Relaxed structures from a DFT study of interstitial H near the interface of Al2O3 on Si(001)

They can include metastable forms and reference structures, such as a clean host or a free molecule. Learned potentials proposed many of the starting structures, and made any amorphous part.

A periodic cell (Al108H9O186Si208, net moment 1 μB), relaxed in HSE06:
511
Lattice="10.8885 10.8885 0 -10.8885 10.8885 0 0.0498 0.3116 31.9149" pbc="T T T"
O 1.43 4.233 0.076
O -6.867 7.091 0.125
O 4.021 7.088 0.124
O 1.426 15.118 0.083
Si 0.222 5.291 0.541
Si -5.791 5.923 0.538
Si 5.097 5.921 0.539
Si -4.888 10.425 0.505
Si 6.001 10.425 0.509
Si 0.222 16.179 0.546
Si -2.52 2.584 0.552
Si -2.521 13.472 0.553
Si -0.197 0.456 0.682
Si 2.544 3.182 0.719
Si -7.863 8.248 0.723
Si 3.026 8.245 0.725
Si -3.16 8.769 0.66
Si 7.729 8.768 0.659
Si -0.198 11.345 0.686
Si 2.543 14.069 0.721
Si -4.096 6.977 1.847
Si 1.371 6.955 1.815
Si 6.793 6.974 1.844
Si -4.018 12.224 1.841
Si 6.872 12.224 1.84
Si 1.373 17.845 1.815
Si -1.335 4.167 1.888
Si -1.399 9.708 1.891
Si 9.492 9.707 1.886
Si -1.337 15.055 1.89
Si 1.418 1.549 1.981
Si 4.099 4.339 1.984
Si -6.587 9.669 2.002
Si 4.302 9.667 2.002
Si 1.417 12.436 1.984
Si 4.1 15.227 1.983
Si -2.695 5.594 3.172
Si 0.03 8.317 3.179
Si -8.05 11.039 3.241
Si 2.839 11.036 3.241
Si -5.374 13.725 3.153
Si 5.516 13.725 3.152
Si -2.697 16.483 3.172
Si 0.03 19.207 3.178
Si -0.003 2.858 3.335
Si 2.703 5.656 3.315
Si -0.005 13.747 3.336
Si 2.704 16.546 3.314
Si -5.355 8.267 3.38
Si 5.536 8.263 3.377
Si -2.685 11.029 3.356
Si 8.207 11.028 3.352
Si -4.035 4.212 4.546
Si -4.037 15.102 4.546
Si 1.38 4.245 4.646
Si -1.334 6.958 4.562
Si -9.471 9.671 4.555
Si 1.418 9.669 4.555
Si -6.734 12.425 4.598
Si 4.157 12.423 4.595
Si 1.379 15.135 4.644
Si -1.335 17.848 4.559
Si -1.327 1.499 4.691
Si -6.787 6.955 4.678
Si 4.103 6.954 4.676
Si -4.01 9.641 4.707
Si 6.882 9.638 4.697
Si -1.329 12.389 4.693
Si -5.397 5.556 5.949
Si 0.073 0.123 5.967
Si -2.698 2.89 5.984
Si 2.771 2.873 5.967
Si 0.021 5.613 5.972
Si 5.491 5.558 5.952
Si -8.143 8.335 5.985
Si -2.642 8.282 6.013
Si 2.75 8.334 5.984
Si -5.4 11.048 5.989
Si 0.073 11.011 5.965
Si 5.494 11.042 5.979
Si -2.7 13.782 5.985
Si 2.77 13.759 5.96
Si 0.018 16.504 5.969
Si -2.644 19.172 6.01
Si 1.417 1.496 7.329
Si -1.323 4.242 7.336
Si 4.134 4.223 7.323
Si -4.038 6.917 7.328
Si 6.85 6.921 7.329
Si 1.403 6.96 7.337
Si -6.774 9.683 7.34
Si -1.276 9.663 7.337
Si 4.124 9.682 7.333
Si 1.417 12.385 7.325
Si 6.852 12.396 7.345
Si -1.328 15.136 7.336
Si 4.134 15.105 7.316
Si 1.395 17.85 7.337
Si -1.28 20.551 7.337
Si -4.04 12.407 7.352
Si 0.041 2.858 8.685
Si -2.674 5.584 8.706
Si 2.783 5.587 8.681
Si -5.4 8.302 8.676
Si 0.065 8.321 8.704
Si 5.49 8.304 8.681
Si -8.13 11.027 8.707
Si -2.647 11.032 8.681
Si 2.77 11.028 8.695
Si 8.242 11.029 8.687
Si -5.409 13.77 8.697
Si 0.038 13.75 8.677
Si 5.478 13.754 8.684
Si -2.677 16.481 8.71
Si 2.777 16.469 8.668
Si 0.055 19.208 8.709
Si -4.031 4.202 10.036
Si 1.415 4.221 10.029
Si -6.747 6.924 10.042
Si -1.308 6.972 10.036
Si -4.012 9.66 10.023
Si 6.875 9.662 10.033
Si -6.763 12.395 10.031
Si 4.124 12.394 10.033
Si 1.408 15.112 10.023
Si -1.305 1.497 10.081
Si 4.145 6.936 10.06
Si -9.49 9.668 10.081
Si 1.421 9.67 10.069
Si -1.309 12.393 10.072
Si -4.036 15.119 10.056
Si -1.318 17.865 10.05
Si -5.357 11.059 11.349
Si -2.703 2.85 11.427
Si -5.348 5.575 11.397
Si 0.057 5.608 11.362
Si -8.125 8.273 11.392
Si -2.661 8.312 11.417
Si 2.775 8.291 11.413
Si 8.217 8.317 11.438
Si 0.063 11.028 11.436
Si 5.529 11.062 11.358
Si -8.131 13.728 11.392
Si -2.706 13.749 11.422
Si 2.748 13.733 11.386
Si -5.346 16.496 11.438
Si 0.05 16.492 11.364
Si -10.847 11.019 11.472
Si -6.689 9.65 12.628
Si -1.332 4.277 12.691
Si 4.193 9.683 12.666
Si -6.712 15.06 12.695
Si 4.168 15.062 12.684
Si -1.345 15.172 12.7
Si -3.964 6.907 12.786
Si 1.395 6.928 12.772
Si -1.32 9.68 12.792
Si 9.526 9.68 12.845
Si -9.463 12.387 12.814
Si -4.054 12.381 12.812
Si 1.406 12.403 12.806
Si 6.833 12.375 12.825
Si 1.389 17.813 12.77
Si -3.98 17.848 12.852
Si -0.04 2.926 14.05
Si 2.832 5.511 14.005
Si -5.334 8.358 14.011
Si -8.025 10.917 14.038
Si 2.834 16.406 14.004
Si 0.003 8.28 14.145
Si 5.533 8.418 14.101
Si 2.869 10.992 14.053
Si -0.053 13.823 14.061
Si -2.597 5.559 14.207
Si -2.68 11.045 14.187
Si -5.437 13.742 14.179
Si 5.46 13.759 14.165
Si -2.607 16.448 14.225
Si -0.011 19.149 14.152
Si 8.149 11.038 14.263
Si -6.717 6.973 15.244
Si 4.162 6.961 15.258
Si 1.456 9.666 15.349
Si 1.446 15.074 15.349
Si 1.437 4.188 15.353
Si -9.455 9.644 15.359
Si -1.4 1.655 15.51
Si -3.999 9.607 15.476
Si -6.808 12.305 15.504
Si 4.105 12.37 15.549
Si -1.396 12.526 15.522
Si -4.041 15.078 15.546
Si 6.846 15.095 15.528
Si -1.288 6.95 15.654
Si 6.774 9.691 15.706
Si -1.284 17.824 15.676
Si 0.445 0.583 16.385
Si 0.475 11.486 16.392
Si 2.128 2.265 16.532
Si -5.178 5.924 16.638
Si 5.713 5.911 16.646
Si 2.683 8.13 16.608
Si 2.158 13.175 16.557
Si 2.688 19.015 16.61
Si 0.518 5.812 16.737
Si 0.527 16.687 16.752
Si -2.912 8.131 16.991
Si 7.957 13.622 17.046
Si -2.901 19.004 17.019
O 1.572 7.019 17.133
Si 5.599 11.329 17.086
Si -2.904 13.626 17.079
O 1.59 17.888 17.134
O -4.042 6.956 17.272
O -4.025 17.817 17.273
O 6.967 12.279 17.506
Si -5.671 12.434 17.546
O -3.969 12.336 17.576
H 0.14 0.286 17.813
H 4.942 5.37 17.782
O -7.31 8.697 17.806
O 3.591 8.706 17.798
H 0.168 11.198 17.822
H -5.95 13.866 17.815
H 4.941 16.254 17.766
O 0.433 5.055 18.188
O -8.709 13.205 18.206
O 2.172 13.253 18.22
O 0.439 15.938 18.206
O -2.352 8.793 18.343
O 8.525 8.767 18.388
O -2.603 3.348 18.478
O -2.528 14.263 18.489
O 5.196 11.275 18.721
O -5.815 11.556 18.928
Al 1.018 3.642 19.244
O -9.404 10.039 19.295
O 1.494 10.041 19.291
Al -9.308 11.749 19.291
Al 1.61 11.751 19.28
Al 1.06 14.525 19.251
Al 7.019 11.785 19.407
Al -7.183 8.295 19.467
Al 3.726 8.263 19.457
Al -3.875 11.771 19.456
O 2.457 4.653 19.632
O 5.426 7.608 19.631
O -2.112 11.506 19.63
O 8.775 11.499 19.61
O 2.496 15.566 19.612
O 0.311 2.065 19.663
Al 1.135 6.057 19.747
O -5.496 7.615 19.662
O 0.346 12.946 19.692
O 5.409 15.605 19.838
Al 1.154 16.945 19.757
O -2.976 5.615 19.872
Al -2.24 9.628 19.908
Al 8.639 9.638 19.931
O -5.531 15.611 19.853
O -2.98 16.501 19.881
O 2.237 7.474 19.996
O 2.23 18.379 20.02
Al -4.633 6.167 20.076
O -0.208 7.225 20.092
Al -4.647 17.032 20.076
O -0.208 18.101 20.099
Al -3.257 3.782 20.152
O -3.996 10.141 20.232
Al -3.184 14.668 20.166
O 6.902 10.169 20.308
O 6.577 13.192 20.315
Al 0.851 8.791 20.357
Al 4.437 11.108 20.405
O -4.246 13.219 20.35
Al 0.845 19.678 20.366
O 0.204 4.705 20.547
Al -6.537 11.171 20.525
O 2.896 11.957 20.498
Al -1.07 1.603 20.636
Al 3.866 4.433 20.611
O -8.099 11.965 20.586
Al -1.048 12.488 20.642
Al 3.903 15.327 20.59
O 0.273 15.577 20.576
Al -1.759 6.613 20.718
O 4.279 9.414 20.684
O -6.625 9.458 20.686
Al -1.772 17.524 20.715
O -0.723 9.64 20.807
O -0.73 20.519 20.817
Al 6.016 8.73 20.967
Al -4.897 8.769 20.954
O -2.803 8.108 21.073
O -2.814 19 21.09
O -1.826 3.127 21.178
O -1.782 14.031 21.192
O 4.131 13.929 21.638
O -6.774 13.915 21.651
O -4.759 6.596 21.823
O 6.119 6.61 21.818
O 5.226 11.625 21.914
O -0.28 0.936 22.048
O 3.406 5.511 22.036
O -5.624 11.64 21.955
O 3.418 16.391 22.024
O 1.372 9.208 22.117
O -0.272 11.823 22.059
Al 2.808 12.802 22.056
Al -8.171 12.878 22.087
Al -5.024 13.412 22.083
Al 5.849 13.392 22.066
O 6.926 14.942 22.063
O -3.941 14.957 22.078
O 1.367 20.111 22.13
Al -0.425 4.412 22.156
O -1.801 5.677 22.249
Al -0.439 15.327 22.153
O -1.792 16.589 22.245
O 1.467 3.213 22.36
O 1.527 14.016 22.385
Al -0.247 10.038 22.52
Al -0.26 20.93 22.524
O 6.205 9.142 22.734
O -4.678 9.165 22.72
Al 4.663 6.476 22.773
Al 4.668 17.357 22.772
Al -2.688 8.449 22.873
Al 8.2 8.445 22.891
Al 6.655 10.936 22.906
Al -4.209 10.954 22.949
O -3.507 12.576 22.946
O 7.358 12.56 22.915
Al -2.573 3.127 22.975
Al 2.162 4.694 23.011
Al -2.548 14.024 22.997
Al 2.181 15.539 22.988
Al -3.66 5.58 23.104
O 0.707 5.637 23.057
Al -3.663 16.471 23.117
O 0.731 16.505 23.061
O -0.901 8.316 23.183
O -0.897 19.204 23.198
O -6.901 7.97 23.264
O 3.978 7.971 23.27
O -2.542 10.219 23.264
O 8.335 10.216 23.252
O 2.173 11.788 23.331
Al -8.458 8.77 23.413
Al 2.419 8.769 23.416
O -8.768 11.854 23.363
O -0.834 3.155 23.472
Al 0.433 12.703 23.518
O -0.805 14.07 23.466
Al 0.363 1.767 23.577
Al 0 7.007 23.956
O -3.235 7.164 23.958
O -5.591 13.635 23.982
O 5.288 13.622 23.975
O -5.406 16.464 24.011
O 5.488 16.463 24.013
Al 0.018 17.886 23.952
O -3.235 18.046 23.97
O -2.937 4.356 24.317
Al -5.908 9.193 24.273
Al 4.973 9.183 24.282
O -0.136 10.818 24.252
O -2.923 15.253 24.326
O -0.182 21.741 24.254
O 2.977 4.132 24.446
O -5.143 10.835 24.523
O 5.723 10.83 24.495
O 2.988 15.033 24.45
O 1.458 7.846 24.583
O 1.47 18.74 24.585
O -7.676 9.803 24.672
O 3.193 9.759 24.724
Al -6.145 15.099 24.721
Al 4.754 15.094 24.717
Al -1.748 10.475 24.846
Al 9.099 10.486 24.842
Al -8.722 11.346 25.1
Al 2.141 11.333 25.086
Al -5.799 12.325 25.099
Al 5.077 12.314 25.094
O 1.049 12.945 25.3
O 1.032 2.048 25.354
O -0.629 6.159 25.366
O -0.616 17.045 25.366
Al -2.015 5.071 25.596
Al -3.492 7.688 25.645
O -5.182 8.303 25.645
Al -2.007 15.966 25.605
Al 7.392 7.688 25.658
O 5.704 8.299 25.653
O -2.329 9.043 25.709
O 8.546 9.05 25.705
O -7.43 12.476 25.697
O 3.447 12.458 25.691
Al 2.321 3.155 25.872
Al 2.335 14.034 25.857
Al 1.999 8.446 26.203
O -2.341 11.482 26.197
O 8.53 11.488 26.197
Al 1.987 19.315 26.219
O -3.162 6.111 26.443
O -9.434 10.216 26.435
O 1.441 10.227 26.448
O -6.395 15.238 26.494
O 4.503 15.231 26.493
O -3.155 17.001 26.454
O 1.851 4.902 26.596
O -5.008 12.909 26.578
O 5.87 12.899 26.576
O 1.858 15.782 26.61
O -1.02 4.233 26.819
O 3.469 7.442 26.765
O -1.014 15.122 26.823
O 3.466 18.33 26.76
Al 0.276 5.753 26.927
Al 0.282 16.632 26.93
Al 3.401 5.71 27.076
Al 3.416 16.595 27.072
O 0.801 7.526 27.189
Al -3.53 12.258 27.193
Al 7.347 12.26 27.199
O 0.792 18.407 27.197
Al -5.691 8.122 27.421
Al 5.189 8.119 27.427
Al -2.66 9.761 27.362
Al 8.226 9.765 27.365
O -3.643 8.295 27.678
O 7.249 8.296 27.678
Al -10.47 10.87 27.741
O -8.13 13.778 27.736
Al -6.153 13.758 27.692
O 2.762 13.768 27.727
Al 4.735 13.756 27.694
Al 0.415 10.867 27.756
O -0.946 20.623 27.943
Al -1.215 2.986 27.998
O -0.95 9.733 27.955
Al -1.213 13.877 28.006
Al -3.268 6.596 28.167
O -3.833 10.89 28.23
O 7.056 10.89 28.238
O -2.921 13.54 28.183
O 7.964 13.543 28.181
Al -3.27 17.487 28.178
O -0.271 1.526 28.336
O -5.235 6.546 28.258
O 5.659 6.549 28.268
O -0.267 12.418 28.339
O -6.197 9.431 28.386
O 4.692 9.43 28.392
O -1.451 6.898 28.537
Al -0.247 8.144 28.483
Al -0.255 19.034 28.489
O -1.459 17.793 28.557
O 0.511 5.238 28.69
O 0.509 16.128 28.693
Al 1.908 4.207 28.832
O 3.326 5.282 28.849
O -6.451 12.248 28.793
O 4.439 12.247 28.799
Al 1.91 15.094 28.811
O 3.329 16.167 28.845
O -9.086 10.957 28.935
O 1.802 10.956 28.945
Al -8.179 12.443 28.959
Al 2.711 12.441 28.959
O -5.276 14.672 28.963
O 5.614 14.672 28.964
Al -5.43 10.754 29.134
Al 5.458 10.754 29.14
O -2.924 5.235 29.292
O -2.923 16.118 29.294
Al 5.009 5.405 29.422
Al 5.01 16.294 29.421
Al -3.594 14.531 29.539
Al 7.297 14.535 29.538
Al -1.074 5.418 29.624
Al -1.074 16.308 29.631
O -0.986 3.52 29.683
O -0.985 14.409 29.69
O 1.647 2.716 29.875
O 0.556 8.613 29.88
O 1.65 13.61 29.869
O 0.556 19.504 29.88
Al -0.029 2.089 30.175
Al -0.022 12.981 30.179
Al -9.484 9.96 30.38
Al 1.403 9.957 30.386
O -5.181 10.909 30.852
O 5.707 10.909 30.857
O -10.48 11.343 31.039
O 0.408 11.344 31.043
O -5.369 16.453 31.04
O 5.522 16.46 31.038
O -0.6 6.008 31.18
H -2.685 8.701 31.196
H 8.201 8.703 31.193
O -3.351 14.058 31.162
O 7.54 14.063 31.162
O -0.6 16.898 31.185
O -8.281 9.611 31.513
O 2.606 9.609 31.518
H -7.499 13.747 31.549
H 3.385 13.744 31.55
O -1.1 1.998 31.887
O -1.1 12.888 31.892
